LAK on r2SCAN geometries predicts that an In atom (bonded to 5 O at 2.08 to 2.26 Å) in non-crystalline In-Ga oxide of metal composition In:Ga = 2:1 (quenched structure 6, no defects) (remark: such values missed their lab check, which had only other elements; a learned potential made the glass; the sign means little, as η is near 1) has a C_Q(¹¹⁵In) of -175 MHz.
DFT (r2SCAN) gives an In atom (bonded to 6 O; 3.95 Å from the defect) at an O vacancy holding one H (charge +1; as H on metal; the missing O was bonded to 1 In, 1 Ga and 1 Zn; nearest metals Ga at 1.8 Å, Zn at 1.9 Å, In at 2.3 Å, Ga at 3.2 Å and Ga at 3.5 Å) in amorphous phase of In-Ga-Zn-O with 3:2:1 cation stoichiometry (remark: such values missed their lab check, which had only other elements; a learned potential made the glass) a C_Q(¹¹⁵In) of -158 MHz and an asymmetry parameter of the nuclear quadrupole interaction of 0.84.
DFT (r2SCAN) predicts that an In atom (neighbours O at 2.06, 2.08 and 2.14 Å; H at 1.82 Å; nearest metal In at 3.33 Å; 1.82 Å from the defect) at an O vacancy holding two H (charge 0; as two H on metals; the missing O was bonded to 3 In; nearest metals In at 2.2 Å, In at 2.3 Å, In at 2.4 Å, In at 3.2 Å and In at 3.2 Å) in non-crystalline In2O3 (remark: such values missed their lab check, which had only other elements; a learned potential made the glass; the sign means little, as η is near 1) has a C_Q(¹¹⁵In) of -268 MHz and an asymmetry parameter of the nuclear quadrupole interaction of 0.93.
DFT (r2SCAN) gives an In atom (bonded to 6 O; 3.62 Å from the defect) at interstitial H (charge -1; as H on metal; nearest metals In at 1.7 Å, Zn at 1.8 Å, In at 2.1 Å, In at 3.3 Å and In at 3.4 Å) in non-crystalline In-Zn oxide of metal composition In:Zn = 2:1 (remark: such values missed their lab check, which had only other elements; a learned potential made the glass; usually not the lowest form at this charge; the sign means little, as η is near 1) a C_Q(¹¹⁵In) of 224 MHz and an asymmetry parameter of the nuclear quadrupole interaction of 0.91.
HSE06 on r2SCAN geometries gives an In atom (bonded to 6 O; 3.71 Å from the defect) at an O vacancy holding one H (charge +1; as H on metal; the missing O was bonded to 4 In; nearest metals In at 2.2 Å, In at 2.3 Å, In at 2.3 Å, In at 2.4 Å and In at 3.6 Å) in non-crystalline In-Ga oxide of metal composition In:Ga = 3:1 (remark: such values missed their lab check, which had only other elements; a learned potential made the glass) a C_Q(¹¹⁵In) of 319 MHz.
LAK on r2SCAN geometries predicts that an In atom (bonded to 6 O; 3.23 Å from the defect) at an O vacancy holding two H (charge +2; as one H on metal and a hydroxyl; the missing O was bonded to 3 In; nearest metals In at 2.0 Å, In at 2.1 Å, In at 2.3 Å, Zn at 3.4 Å and In at 3.6 Å) in amorphous In-Zn oxide (In:Zn = 5:1) (remark: such values missed their lab check, which had only other elements; a learned potential made the glass) has a C_Q(¹¹⁵In) of 103 MHz.